crystal & symmetry & case & method & HSE06+G0W0 offset of the lowest empty d level above the conduction band minimum [eV] \\
\hline
monoclinic La2FeVO6 & C2/m, #12 & start: HSE06 & spin-polarised G0W0@HSE06 & 0.00 \\
Cu2ZnO4 & Fd-3m & start: HSE06 & spin-polarised G0W0@HSE06 & 0.00 \\
MgFe2Al2GeV2O12 & R3 & start: HSE06 & spin-polarised G0W0@HSE06 & 0.00 \\
rhombohedral HgNiTi2O6 & R-3, #148 & start: HSE06 & spin-polarised G0W0@HSE06 & 0.26 \\
trigonal VAs2O6 & P-31m, #162 & start: HSE06 & spin-polarised G0W0@HSE06 & 3.16 \\
rhombohedral Fe2CrVO6 & R3, #146 & start: HSE06 & spin-polarised G0W0@HSE06 & 0.00 \\
CdInSnMoO6 & R3 & start: HSE06 & spin-polarised G0W0@HSE06 & 2.01 \\
Co5O4(AsO4) & F-43m & start: HSE06 & spin-polarised G0W0@HSE06 & 0.16 \\
monoclinic Cu3MnInSnO6 & C2, #5 & start: HSE06 & spin-polarised G0W0@HSE06 & 3.39 \\
rhombohedral Mn3MoO6 & R3, #146 & start: HSE06 & spin-polarised G0W0@HSE06 & 0.00 \\
CuCd2O3 & Immm & start: HSE06 & spin-polarised G0W0@HSE06 & 2.05 \\